Ge5As2Te8 (P-3m1): calculated and measured properties

Density. Experiment gives 6.31 g/cm³ (trigonal, X-ray density), 6.3 g/cm³ (trigonal, X-ray density) and 6.2 g/cm³ (trigonal, direct measurement). Calculations give 6.3 g/cm³ with r2SCAN+D4 and 6.33 g/cm³ with r2SCAN+rVV10.